DFT results

Formula	Symmetry	Case	experimental value	Theory	Bulk modulus K [GPa]
PtAuSn2	P-3m1	-	-	PBE	94
W$_3$TiSi$_5$	#8	-	-	SevenNet-l3i5 (machine-learned potential)	208
Cd2Zn2Se2TeS	P3m1	-	-	PET-MAD-S 1.6 (machine-learned potential)	52
ZrN	#225	9 GPa	ZrN (Fm-3m) at ambient pressure: bulk modulus = 248 GPa	PBEsol	309
CsGeI$_3$	#221	lattice parameters set to CsSnI$_3$ values	-	AM05	9
BaAl$_2$	#227	-	-	SevenNet-l3i5 (machine-learned potential)	46
Ti$_2$TaCo$_6$Pt$_3$	#25	-	-	PET-OMat-S (machine-learned potential)	200
fcc Co	-	-	bulk modulus = 187 GPa (fcc)	MACE-MPA-0 (machine-learned potential)	206
Mg$_4$N	#221	-	-	PET-OMat-S (machine-learned potential)	59
MgAgPO$_4$	#63	-	-	MACE-MPA-0+D3(BJ) (machine-learned potential)	113
C$_7$Si$_5$	#5	-	-	PET-MAD-S 1.6 (machine-learned potential)	236
LuScInN$_3$	#44	-	-	PET-OMAD-S (machine-learned potential)	195